First-principles data

α-quartz SiO2(10-10) with 7.6 vicinal silanols per nm², etch step (*O)3SiF + HF(g) → (*O)2SiF2 + *OH (HF breaking the Si-O back bond, with a neighbouring group of the surface as the proton's relay), 1.31 nm² cell / transition-state theory on r2SCAN+rVV10 (remark: this method missed its lab check on barriers) / log base 10 of the number of barrier crossings per second per open site from the gas at 250 °C and 1 Torr -7.9 / log base 10 of the number of barrier crossings per second per open site from the gas at 600 °C and 1 Torr -4.0 / log10 of the forward rate constant (s⁻¹) at 25 °C, starting from the adsorbed reactant -16.8 / log10 of the forward rate constant (s⁻¹) at 250 °C, starting from the adsorbed reactant -4.4 / log10 of the forward rate constant (s⁻¹) at 600 °C, starting from the adsorbed reactant 2.1
Ge(111), with one H on each top Ge atom, etch step (*Ge)GeH2(OH) + HF(g) → *GeH + GeH2F(OH)(g) (HF breaking the last Ge-Ge back bond), 1.25 nm² cell / transition-state theory on RPBE//r2SCAN+rVV10 (remark: r2SCAN+rVV10 missed its lab check on barriers) / log base 10 of the number of barrier crossings per second per open site from the gas at 25 °C and 1 Torr -24.4 / log base 10 of the number of barrier crossings per second per open site from the gas at 250 °C and 1 Torr -12.7 / log base 10 of the number of barrier crossings per second per open site from the gas at 600 °C and 1 Torr -6.4 / log10 of the forward rate constant (s⁻¹) at 25 °C, starting from the adsorbed reactant -19.0 / log10 of the forward rate constant (s⁻¹) at 250 °C, starting from the adsorbed reactant -5.6